{"formula": "bond-breaking step HCOOH* → HCOO* + hydrogen adatom on ruthenium (10-15) with a preadsorbed CO density of 8.9 nm⁻²", "case": "surface cell area 1.35 nm²", "xc": "rev-vdW-DF2", "remark": "the search may have missed a lower arrangement of the layer", "O-H distance in the transition state (breaking bond) [Å]": 1.19, "magnitude of the transition state's imaginary frequency (rigid slab) [cm-1]": 946, "net Bader charge on the adsorbate in the transition state [e]": -0.17, "zero-point correction to the forward barrier [eV]": -0.21}